First-principles data

- Pd5Se in C2/m: r²SCAN total magnetic moment per atom 0.00 μB/atom
- Y3Se4 in Cmmm: r²SCAN total magnetic moment per atom 0.00 μB/atom
- Ba2GdCu3O6 in P4/mmm: r²SCAN+U total magnetic moment per atom 0.00 μB/atom
- Tm6CoTe2 in P-62m: r²SCAN (remark: 4f moments left out; the magnetic order is undecided) total magnetic moment per atom 0.18 μB/atom
- Ba3SnN in P4/mmm: HSE total magnetic moment per atom 0.06 μB/atom
- Ta3GeC2 in P6_3/mmc: r²SCAN total magnetic moment per atom 0.00 μB/atom
- Fe7Ni3 in C2/m: r²SCAN total magnetic moment per atom 2.21 μB/atom [measured: Fe0.7Ni0.3 (alloy, fcc, Fm-3m): saturation moment per atom = 1.16 μB (powder, 5 K, 5 μm single-crystal particles, magnetization curve extrapolation)]
- Cu2BeSnTe4 in I-4: r²SCAN total magnetic moment per atom 0.00 μB/atom
- Li2BeSiS4 in I-4: r²SCAN+rVV10 total magnetic moment per atom 0.00 μB/atom
- In6ReO12 in R-3: r²SCAN total magnetic moment per atom 0.00 μB/atom
- Ca2ZrTiSi2O10 in P-1: PBE0 total magnetic moment per atom 0.00 μB/atom
- ScRu3Al2 in Cmmm: GGA-PBEsol total magnetic moment per atom 0.00 μB/atom
- Nd2O2(CO3) in Cmcm: r²SCAN (remark: 4f moments left out) total magnetic moment per atom 0.00 μB/atom
- CuAl5Te8 in P-42m: r²SCAN+rVV10 total magnetic moment per atom 0.00 μB/atom
- Ti2VIn in Cmcm: r²SCAN (remark: the magnetic order is undecided) total magnetic moment per atom 0.46 μB/atom
- Ni6AlGe in P4/mmm: r²SCAN total magnetic moment per atom 0.16 μB/atom
- Sc3RuC4 in Immm: r²SCAN total magnetic moment per atom 0.00 μB/atom
- ScHf2N3 in Immm: r²SCAN total magnetic moment per atom 0.00 μB/atom
- Cs3Bi in Fm-3m: r²SCAN+rVV10 total magnetic moment per atom 0.00 μB/atom
- BiSc3S6 in P2_1/m: r²SCAN+rVV10 total magnetic moment per atom 0.00 μB/atom
- CdZnSn2As4 in I-4: r²SCAN+rVV10 total magnetic moment per atom 0.00 μB/atom
- wurtzite LaN in P63mc: r²SCAN total magnetic moment per atom 0.00 μB/atom
- anti-ThCr2Si2-type La2BiO2: GGA-PBEsol total magnetic moment per atom 0.00 μB/atom
- Ga2BiP in I-42d: r²SCANh total magnetic moment per atom 0.00 μB/atom